Calculated properties

When a neutral germanium vacancy (VGe) (next to 1 C) in SnGe2C [P-6m2, no. 187] (cell size N_atoms = 32) is calculated with r2SCAN, the largest shift of a host atom is 0.284 Å.

When the (110) face of Na3BrI2 [I4/mmm, no. 139] (15.7 Å thick layer) is calculated with r2SCAN, the surface energy is 0.12 J/m2.

We ran HSE06 on sulfur incorporated on the tellurium sublattice (STe) (site 3 of 4) in Hg2Zn3SeTe4 [Cm, no. 8] (1-in-12 replacement) and found that its calculated widest gap near the Fermi level is 0.514 eV and its calculated gap between filled and empty levels is 0.514 eV.

When a neutral gallium antisite on the phosphorus site (GaP) (site 1 of 5) in Ga6P5Sb [P3m1, no. 156] (relative to the pure elements, supercell of 48 atoms) is calculated with MACE-MPA-0 (machine-learned potential), the formation energy is 1.27 eV.

We ran r2SCAN on the (110) face of Zr2Pd2AlSb [I-42d, no. 122] (6.6 Å thick layer) and found that its surface energy is 1.79 J/m2.

We ran OFR2 on CoCu2Al2 [I4/mmm, no. 139] and found that its net magnetic moment is 0.31 μB/atom.

When gold incorporated on the indium sublattice (AuIn) in wolframite indium orthotantalate [P2/c, no. 13] (1-in-4 replacement) is calculated with optB88-vdW, the calculated widest gap near the Fermi level is 1.814 eV and the calculated gap between filled and empty levels is 0.077 eV.

When sulfur incorporated on the chlorine sublattice (SCl) in trigonal Na3InCl6 [P-31c, no. 163] (1-in-24 replacement) is calculated with PBEsol, the calculated gap between filled and empty levels is 0.450 eV.

When the (001) face of La2HfZrPt2 [Ibam, no. 72] (7.0 Å thick layer) is calculated with r2SCAN+SOC (remark: doubtful: it includes the strain energy of another functional's geometry), the surface energy is 1.42 J/m2.

We ran PBEsol on chlorine incorporated on the selenium sublattice (ClSe) (site 2 of 2) in Pb6SSe3Te2 [C2/m, no. 12] (11.1% Cl-doped) and found that its calculated widest gap near the Fermi level is 0.352 eV and its calculated gap between filled and empty levels is 0.000 eV.

When the (110) face of CaY2Se4 [Imma, no. 74] (5.8 Å thick layer) is calculated with MS1, the calculated smallest direct gap is 2.632 eV.

We ran HSE06 on a neutral vanadium antisite on the zirconium site in ZrV4W [F-43m, no. 216] (cell size N_atoms = 24) and found that its density of states within about 0.4 eV of the Fermi level is 0.802 states/eV per atom.

We ran r2SCAN+rVV10 on a neutral zinc vacancy (VZn) in SnZnSeTe [Cm, no. 8] (relative to the pure elements, supercell of 36 atoms) and found that its formation energy is 1.33 eV.

When a neutral O interstitial in Mg2FeO4 [Fddd] (28-atom cell) is calculated with PBEsol+SOC, the density of states within about 0.4 eV of the Fermi level is 0.378 states/eV per atom, the net spin moment of the cell is 15.99 μB, the largest spin moment on one atom is 3.390 μB and the largest orbital moment on one atom, in size is 0.005 μB.

When a neutral platinum vacancy (VPt) in Pt2Pd3 [I4/mmm, no. 139] (Pd-rich limit, 25-atom supercell) is calculated with rev-vdW-DF2 (remark: doubtful: it includes the strain energy of another functional's geometry), the formation energy is 1.21 eV.

We ran PBEsol on Fe5Al6 [C2/m, no. 12] and found that its density of states within about 0.4 eV of the Fermi level is 0.862 states/eV per atom, its spin polarisation near the Fermi level is -41.37 % and its largest spin moment on one atom is 1.807 μB.